monoclinic RhLaGe(110) surface in No. 12, 8.2 Å film
functional: DFT-r2SCAN
D(E) averaged from about 0.2 eV below to about 0.2 eV above EF: 0.792 states/eV per atom

tetragonal CoSmSb2 in No. 129
functional: PBEsol+SOC
net spin moment: 1.6 μB per atom

AuBiAs in P213, neutral Bi interstitial, 24-atom cell
functional: DFT-PBEsol
D(E) averaged from about 0.4 eV below to about 0.4 eV above EF: 0.385 states/eV per atom

tetragonal Al2Co in No. 123
functional: optB88-vdW
D(E) averaged from about 0.4 eV below to about 0.4 eV above EF: 0.446 states/eV per atom

Tl5BiTe4 in C2/m
functional: mTASK
calculated minimum direct energy gap: 1.333 eV

HfZrZn2Ga4 in I4/mmm
functional: DFT-PBEsol
polycrystalline longitudinal elastic wave velocity vl: 4.965 km/s
transverse elastic wave velocity in the polycrystal: 2.906 km/s
ΘD (elastic): 379.8 K

orthorhombic IrMgP in No. 62, neutral hydrogen interstitial defect (H_{i}), 24-atom cell
functional: DFT-HSE06
D(E) averaged from about 0.4 eV below to about 0.4 eV above EF: 0.254 states/eV per atom

orthorhombic TiSiGe(010) surface in No. 43, 6.5 Å film
functional: DFT (LDA)
remark: doubtful: it includes the strain energy of another functional's geometry
surface energy per unit area: 2.1 J m-2

ScHf2N3 in P-3m1, (10-10) surface, 8.2 Å film
functional: r2SCAN+SOC
D(E) averaged from about 0.2 eV below to about 0.2 eV above EF: 0.346 states/eV per atom

hexagonal PtRu5(11-20) surface in No. 187, 8.1 Å film
functional: DFT-HSE06
remark: doubtful: it includes the strain energy of another functional's geometry
surface energy per unit area: 3.4 J m-2

monoclinic Ga2CoTaZr5 in No. 8, close pair
functional: DFT-r2SCAN
D(E) averaged from about 0.4 eV below to about 0.4 eV above EF: 0.912 states/eV per atom
pairwise interaction energy ΔE_int (positive = repulsive): 0.362 eV

Cu2ZnSnSeTe3 in Cm, (010) surface, 8.5 Å film
functional: PET-OMAD-S (machine-learned potential)
surface energy per unit area: 0.4 J m-2

monoclinic ZnAgLaSr in No. 6
functional: DFT-HSE06
calculated energy band gap: 0.0 eV

trigonal Cu4Ag5 in No. 164, neutral nitrogen interstitial defect (N_{i}), 36-atom cell
functional: DFT-r2SCAN
D(E) averaged from about 0.4 eV below to about 0.4 eV above EF: 0.269 states/eV per atom

hexagonal Zn3Ni2PtZr3(10-10) surface in No. 189, 18.0 Å film
functional: DFT-HSE06
vacuum work function: 3.8 eV

tetragonal InK3Br4 in No. 139
functional: r2SCAN-L
ΔHf: -1.7 eV/atom